Calculated properties

r2SCAN+U run on titanium oxide (TiO₂) [C2/m] finished: bulk modulus = 189 GPa; vs experimental value: TiO2 (rutile, P42/mnm): bulk modulus 217.1 GPa (adiabatic)